compound, symmetry, system, theory, remark, result
Y3Sc3RhPbSi, No. 174, (0001)-plane biaxial strain: -3.6%, DFT (r2SCAN), -, volume 23 A^3/atom
Ta2MoGe2Si4, C2, -, mBEEF, doubtful: it includes the strain energy of another functional's geometry, ΔEf -0.3 eV/atom